rocksalt SrO/BaO (110) superlattice, 1 and 1 cation planes in turn, stress-free by DFT-LDA (remark: not checked against measurements) → energy relative to 0.5 rock-salt SrO + 0.5 rock-salt BaO 99.7 meV per formula unit